Computed values

rhombohedral perovskite CsGeI3 was studied in r2SCAN+rVV10 and r2SCAN, where its ν of the strongest IR band equals 111 cm^-1, its infrared intensity IIR of the strongest IR-active phonon equals 819 km/mol, its total IR intensity equals 1192 km/mol and its highest LO frequency of the IR-active modes equals 169 cm^-1. Within r²SCAN, Na2HgO2 (space group I4/mmm) is found to have a ν of the strongest IR band of 615 cm^-1, an infrared intensity IIR of the strongest IR-active phonon of 691 km/mol, a total IR intensity of 1344 km/mol and a highest LO frequency of the IR-active modes of 709 cm^-1. Within r2SCAN+rVV10 and r2SCAN, Na(CH4ON2)Cl·H2O (space group C2) is found to have a ν of the strongest IR band of 3529 cm^-1, an infrared intensity IIR of the strongest IR-active phonon of 1230 km/mol, a total IR intensity of 7914 km/mol and a highest LO frequency of the IR-active modes of 3615 cm^-1. Within r²SCAN, Ag2CdSiSe2S2 (space group C2) is found to have a ν of the strongest IR band of 493 cm^-1, an infrared intensity IIR of the strongest IR-active phonon of 599 km/mol, a total IR intensity of 2173 km/mol and a highest LO frequency of the IR-active modes of 519 cm^-1. double perovskite Mn2CrSbO6 was studied in r2SCAN+U and HSE06, where its ν of the strongest IR band equals 619 cm^-1, its infrared intensity IIR of the strongest IR-active phonon equals 1034 km/mol, its total IR intensity equals 7946 km/mol and its highest LO frequency of the IR-active modes equals 757 cm^-1. InAlSe2 (space group C2/c) was studied in r2SCAN+rVV10 and r2SCAN, where its ν of the strongest IR band equals 326 cm^-1, its infrared intensity IIR of the strongest IR-active phonon equals 490 km/mol, its total IR intensity equals 1316 km/mol and its highest LO frequency of the IR-active modes equals 386 cm^-1. Sr2Al2GeO7 (space group P21) was studied in r²SCAN, where its ν of the strongest IR band equals 801 cm^-1, its infrared intensity IIR of the strongest IR-active phonon equals 919 km/mol, its total IR intensity equals 6688 km/mol and its highest LO frequency of the IR-active modes equals 903 cm^-1. BaSn(AsO4)2 (space group P-3) was studied in r²SCAN, where its ν of the strongest IR band equals 830 cm^-1, its infrared intensity IIR of the strongest IR-active phonon equals 2781 km/mol, its total IR intensity equals 6819 km/mol and its highest LO frequency of the IR-active modes equals 925 cm^-1. Within r2SCAN+rVV10 and r2SCAN, MgCdSe2 (space group R3m) is found to have a ν of the strongest IR band of 273 cm^-1, an infrared intensity IIR of the strongest IR-active phonon of 375 km/mol, a total IR intensity of 879 km/mol and a highest LO frequency of the IR-active modes of 322 cm^-1. Within r2SCAN+rVV10 and r2SCAN, KZnSb (space group P63/mmc) is found to have a ν of the strongest IR band of 212 cm^-1, an infrared intensity IIR of the strongest IR-active phonon of 310 km/mol, a total IR intensity of 416 km/mol and a highest LO frequency of the IR-active modes of 229 cm^-1. MgSn(AsO4)2 (space group C2/m) was studied in r²SCAN, where its ν of the strongest IR band equals 720 cm^-1, its infrared intensity IIR of the strongest IR-active phonon equals 1760 km/mol, its total IR intensity equals 7273 km/mol and its highest LO frequency of the IR-active modes equals 1004 cm^-1. Within r²SCAN, monoclinic YBO3 is found to have a ν of the strongest IR band of 1008 cm^-1, an infrared intensity IIR of the strongest IR-active phonon of 1233 km/mol, a total IR intensity of 4721 km/mol and a highest LO frequency of the IR-active modes of 1199 cm^-1.